First-principles data

Q: What does r²SCAN-D4//ωB97X-D3(BJ) give for the gas-phase dissociative ionization e⁻ + Pd(allyl)2 → Pd(allyl)⁺ + allyl + 2 e⁻ (remark: not checked against measurements)?
A: The thermodynamic threshold (T = 0 K) is 9.35 eV.

Task: estimate the optB88-vdW//rev-vdW-DF2 result for the reaction SiH2OH* → SiH2* + OH* on Ru(0001) (remark: the same calculation in rev-vdW-DF2 missed its lab check; a bond is so stretched that an adsorbate may be little more than its pieces; the barrier may be far too high, as the path may not begin at the reactant's lowest pose).
Answer: activation energy from the adsorbed reactant 1.06 eV

Task: estimate the r²SCAN result for the Al vacancy on Al-terminated θ-CuAl2(001) (unreconstructed, termination with the lowest surface energy) (remark: this method missed its lab check on pure metals' adatoms).
Answer: energy barrier to migration 0.62 eV and diffusion activation energy Q = E_f + E_m, stoichiometric crystal at 300 °C 1.34 eV

Task: estimate the HSE06 on r²SCAN geometries result for a Zn atom (bonded to 5 O; 3.27 Å from the defect) at an O vacancy (charge 0; the missing O was bonded to 1 In, 1 Ga and 1 Zn; nearest metals In at 1.7 Å, Zn at 2.0 Å, Ga at 2.1 Å, Zn at 2.8 Å and Ga at 3.1 Å) in a-InGaZnO₄ obtained at a quenching rate of 3 K ps⁻¹ (remark: such values missed their lab check; a learned potential made the glass; it may ionize in a larger cell; the sign means little, as η is near 1).
Answer: ⁶⁷Zn quadrupole coupling C_Q (eQV_zz/h) -24.4 MHz

Task: estimate the HSE result for a near-interfacial V_O center in the SiO₂ (amorphous)/β-Ga₂O₃(-201) stack (1.0 Å into the β-Ga2O3 from interface 1, total charge 0, reaction: the O vacancy + H2 → 2 H on its cations) (remark: one path at one site in one model; not checked against measurements).
Answer: E_IS − E(site⁰) − E(H₂, gas) 0.11 eV, saddle-point energy relative to the neutral site and H₂ at infinite separation 1.95 eV and formation energy of the final state from the neutral site and gas-phase H₂ -0.09 eV

Task: estimate the transition-state theory on rev-vdW-DF2 on r²SCAN+rVV10 geometries result for one H2O molecule in PSG with a cation fraction P/(P + Si) of 1/9 (model Si₃₂P₄O₇₄) (remark: not checked against measurements; the glass is a bond-switching model; may hold only below about 10^4 Pa; uncertain by an order of magnitude or more; a real film may be far more permeable; in some cells a lower path may be missing, or one of the path's saddles is unconfirmed, so the barrier may be too low).
Answer: common logarithm of the infinite-dilution permeability in mol m⁻¹ s⁻¹ Pa⁻¹ at T = 25 °C (median of 5 supercells) -21.9

Task: estimate the detailed balance with unit sticking on rev-vdW-DF2 result for CH₃OH/Mo(321) (remark: this method missed its lab check on binding energies).
Answer: log10(k_d/s⁻¹) for desorption at 200 °C 5.8, log10(k_d/s⁻¹) for desorption at 300 °C 7.6 and log10(k_d/s⁻¹) for desorption at 400 °C 8.8

Q: What does rev-vdW-DF2 with HSE06 band edges give for the point defect Re_C in 4H-silicon carbide (2a site, 4-fold coordinated by Si, average neighbour distance 1.89 Å, with elemental reservoirs) (remark: not converged with the cell's size; not checked against measurements)?
A: The energy of defect formation with the Fermi level at the gap centre is 7.99 eV and the q minimizing the formation energy E_f(q) at E_F = E_g/2 above the VBM is 1 e.

Task: estimate the GGA-PBEsol result for the band of the scissor of CH2 bonded to C and N (mixed with the antisymmetric deformation of CH3 bonded to N; the higher in wavenumber of 2 such; one mode per cell) at the reacting site before the step O-H* + O-Hf(NEtMe)3* → (O)2Hf(NEtMe)2* + HNEtMe (earlier: Hf(NEtMe)4 binds at O-H and loses NEtMe as HNEtMe) on amorphous SiO2 with 4.1 OH per nm² (1.5 nm² cell) (remark: such values missed their lab check in r2SCAN+rVV10; one small patch, and a learned potential made the glass).
Answer: vibrational frequency in the harmonic approximation 1441 1/cm

Task: estimate the r²SCAN result for ZrO₂:(In,Ta) in the polar Pca2₁ phase, on 6.25% and 6.25% of cation sites respectively (zero stress, single Zr₂₈In₂Ta₂O₆₄ SQS, homogeneous polarization switching via Pbcm, O ions crossing the cation planes) (remark: not checked against measurements).
Answer: ferroelectric switching energy barrier 139.3 meV per formula unit, reaction energy of polarization switching, E_final − E_initial, without dopant rearrangement 0.7 meV per formula unit and switched charge density along c divided by two (P_s) 68.7 μC/cm2

Task: estimate the RPBE + transition-state theory with r²SCAN vibrations result for interstitial Rh in Rh2Si [Pnma] (remark: the same calculation in r2SCAN missed its lab check on diffusion in compounds).
Answer: log10 D_d ∥ a (defect diffusivity in cm²/s, T = 300 °C) -6.4

Task: estimate the ωB97M-V//ωB97X-D3(BJ) result for gaseous TiCp(OH)2 (name: (cyclopentadienyl)dihydroxotitanium).
Answer: Ti 3d AO contribution to the ionized MO (vertical ionization) 84 %, Ti 4s AO contribution to the ionized MO (vertical ionization) 8 %, portion of the vertically ionised orbital falling outside the shells occupied in the free atoms 5 % and root-mean-square (RMS) radius of the orbital from which the electron is removed in vertical ionization 1.2 Å

Q: What does r²SCAN + spin-orbit coupling give for Pd₂In [#62] (after r2SCAN structural relaxation, unit cell with b < a < c)?
A: The G/A (ballistic) across (001) is 0.661 ×10¹⁵ S/m², the G/A (ballistic) across (100) is 0.424 ×10¹⁵ S/m², the G/A (ballistic) across (010) is 0.597 ×10¹⁵ S/m², the G/A (ballistic) across (110) is 0.543 ×10¹⁵ S/m², the G/A (ballistic) across (101) is 0.491 ×10¹⁵ S/m² and the G/A (ballistic) across (011) is 0.651 ×10¹⁵ S/m².

Task: estimate the HSE result for Li and Al co-doped wurtzite ZnO (25% and 25% of cation sites, respectively) (0 GPa, Zn₂₄Li₁₂Al₁₂O₄₈ quasirandom supercell, single configuration) (remark: not checked against measurements).
Answer: piezoelectrically stiffened longitudinal sound velocity along the c axis 6.71 km/s

Task: estimate the PBE0-D3(BJ)//ωB97X-D3(BJ) result for the reaction CHF₂Br(g) + e⁻ → CF₂Br(g) + H⁻(g) (remark: not checked against measurements).
Answer: thermodynamic threshold (T = 0 K) 3.50 eV

Task: estimate the DD-r²SCAN result for the V_Ga-B_Ga complex in gallium nitride (total magnetic moment 1 μB for q = +2 and 0 μB for q = +1, metastable configuration at q = +1) (remark: the same atoms are lower as another defect; the spin is unsure; may be a broken-symmetry spin state).
Answer: mass-weighted lattice relaxation ΔQ between the +2 and +1 charge states 1.98 amu^½ Å and largest single-atom relaxation between charge states +2 and +1 0.20 Å

Q: What does HSE06 on r²SCAN geometries give for a Zn atom (bonded to 4 O; to 5 O without the defect; 3.80 Å from the defect) at an O vacancy (charge 0; the missing O was bonded to 2 Ga and 1 Zn; nearest metals Ga at 1.4 Å, Ga at 1.6 Å, Zn at 1.7 Å, Ga at 3.1 Å and Ga at 3.5 Å) in amorphous In-Ga-Zn oxide (In:Ga:Zn = 1:1:4) (remark: such values missed their lab check; a learned potential made the glass)?
A: The ⁶⁷Zn quadrupole coupling C_Q (eQV_zz/h) is -8.6 MHz.

Task: estimate the rev-vdW-DF2 result for Cr adsorbed on free-standing single-layer 2H-MoSe₂ (remark: such values missed their lab check).
Answer: donor level (+/0) above E_v 0.75 eV, donor ionization energy (+/0) 0.74 eV and CTL (+1/0) w.r.t. vacuum -4.78 eV

Task: estimate the a collision-limit estimate on ωB97M-V//PBE0-D3(BJ) result for the gas-phase reaction RuCpI(CO)2 → RuI(CO)2 + Cp (remark: not checked against measurements).
Answer: upper-bound log10 k(p→∞) at 200 °C, with k in s⁻¹ -19.9, upper-bound log10 k(p→∞) at 300 °C, with k in s⁻¹ -12.7 and upper-bound log10 k(p→∞) at 400 °C, with k in s⁻¹ -7.7

Q: What does CCSD(T)//PBE0-D3(BJ) give for the gas-phase reaction CH2C(OH)CHCO → CH2C(CH)OH + CO (remark: not checked against measurements; a species has a lower, rearranged form)?
A: The ΔH_298K of reaction is 277.7 kJ mol⁻¹.

Q: What does scalar-relativistic r²SCAN give for a single gas-phase pair of neutral Cl and Te atoms (minimum-energy electronic state among those found)?
A: The HOMO energy at 0.6 Å is -3.05 eV, the HOMO energy at 0.7 Å is -3.73 eV, the HOMO energy at 0.8 Å is -3.51 eV, the HOMO energy at 0.9 Å is -3.37 eV, the HOMO energy at 1 Å is -3.44 eV and the HOMO energy at 1.1 Å is -3.51 eV.

Q: What does harmonic transition-state theory on RPBE//rev-vdW-DF2 give for the elementary step C₂H₄* + O* → CH₂CH* + OH* on Rh(111)?
A: The log10 of the forward rate coefficient in s⁻¹ per surface site at 200 °C, for unit coverages of the reactants is -2.5, the log10 of the forward rate coefficient in s⁻¹ per surface site at 300 °C, for unit coverages of the reactants is 0.2, the log10 of the forward rate coefficient in s⁻¹ per surface site at 400 °C, for unit coverages of the reactants is 2.0 and the log10 of the site-normalized backward rate constant in s⁻¹ at unit coverages, 300 °C is 3.6.

Q: What does transition-state theory on rev-vdW-DF2//r²SCAN+rVV10 (no better than guessing on published processes) give for the initial uptake of bis(ethylcyclopentadienyl)ruthenium after the inhibitor butanal (100 Pa; a layer with a one-molecule gap in each cell wherever it stays) on bare Ru(0001) versus amorphous Al2O3 with 7.2 OH per nm² (precursor at 10 Pa) (remark: this method missed its lab check on sticking probabilities; first steps on ideal surfaces, not a film's selectivity; one patch of a glass that a learned potential made; the slab has a lower form; this approach missed its lab check on selectivity; uptake on Al2O3 is rough; uptake on Ru(0001) may be too high)?
A: The log10(R_Ru(0001)/R_Al₂O₃) for uptake at 150 °C is 18.4, the log10(R_Ru(0001)/R_Al₂O₃) for uptake at 250 °C is 15.5 and the log10(R_Ru(0001)/R_Al₂O₃) for uptake at 350 °C is 13.3.

Q: What does r²SCAN+rVV10 give for a freestanding ZrO₂ membrane with (111) faces and 2 cation layers, derived from the polar oIII polymorph (Pca2_1) (polar axis: c, substitution: O → 2 F, substitutions per face per cell: 4, cell area: 46 Å², face labels: by as-cut polarization) (remark: not checked against measurements; the film left that phase as it relaxed, and what it became depends on the search; the phase may yet survive in DFT; the k-mesh can miss a band edge)?
A: The ionisation energy of the positively polarised face is 9.61 eV, the ionization energy of the negative polar surface is 9.18 eV, the E_vac − E_CBM at the positive polar face is 4.76 eV, the E_ea (negatively polarised face) is 4.34 eV and the calculated band gap (counting any surface states) is 4.85 eV.